DFT results

| compound | symmetry | system | functional | remark | spin-up minus spin-down electron count in the atom's Voronoi cell [electrons] |
|---|---|---|---|---|---|
| Si | - | Ge at a substitutional site paired with Zn at a substitutional site, charge -1, spin 1/2, about Cs symmetry, nucleus: Si with 4 Si at 2.35 to 2.36 Å, 5.95 Å from the atom with the most spin, mean of 2 alike | r2SCAN on HSE06 geometries | sensitive to the k-mesh | 0.029 |
| beta-Si₃N₄ | - | Ge dopant on a Si site paired with a vacancy on the Si sublattice, charge -1, spin 1/2, about C1 symmetry, nucleus: Si with 4 N at 1.69 to 1.75 Å, 1.69 Å from the atom with the most spin | r2SCAN on HSE06 geometries | - | -0.004 |
| β-SiC | - | O dopant on a C site paired with a vacancy on the Si sublattice, 3C polytype, charge -1, spin 1/2, about Cs symmetry, nucleus: Si with 4 C at 1.83 to 1.91 Å, 1.83 Å from the atom with the most spin | r2SCAN on HSE06 geometries | - | 0.003 |
| monoclinic HfO₂ | P2₁/c | Sn dopant on a Hf site, charge -1, spin 1/2, about C1 symmetry, nucleus: Sn with 6 O at 2.06 to 2.37 Å, part of the defect and with the most spin | r2SCAN on HSE06 geometries | this charge is never the stable one | 0.396 |
| low quartz (SiO₂) | - | Cr dopant on a Si site, charge -1, spin 3/2, about C2 symmetry, nucleus: Si with 4 O at 1.58 to 1.63 Å, 3.16 Å from the atom with the most spin, mean of 2 alike | PBEsol on HSE06 geometries | - | 0.011 |
| zinc blende Si₀.₅Ge₀.₅ | F4̄3m | P dopant on a Si site paired with H in an interstitial position, an ordered alloy, charge +1, spin 1/2, about C3v symmetry, nucleus: P with 1 H at 1.50 Å and 3 Ge at 2.37 to 2.38 Å, part of the defect, 3.35 Å from the atom with the most spin | PBEsol on HSE06 geometries | this charge is never the stable one | 0.148 |
| cubic C | Fd3̄m | Mg at a substitutional site, charge 0, spin 1, about C3v symmetry, nucleus: C with 4 C at 1.53 to 1.55 Å, 2.3 Å from the atom with the most spin, mean of 9 alike | r2SCAN on HSE06 geometries | - | 0.037 |